Simulation summary

Compound	Symmetry	Method	Remark	net magnetization [μB per atom]
TbThPbBi	F-43m, No. 216	r²SCAN+rVV10	4f moments left out	0.17
Nb3Pd	Pm-3n, No. 223	r2SCAN	-	0.00
Sr2IrTaO6	P2_1/c, No. 14	r2SCAN	-	0.00
Ca2Pt3O8	R-3m, No. 166	r2SCAN	-	0.00